First-principles data

CsPaSe3 [Pm-3m] by PBEsol, fully quasi-harmonic -> fully quasi-harmonic average linear thermal expansivity at 300 K using the PBEsol functional 4.6 ppm/°C
NaHoO2 [R-3m] by PBEsol, fully quasi-harmonic -> fully quasi-harmonic average linear thermal expansivity at 300 K using the PBEsol functional 17.0 ppm/°C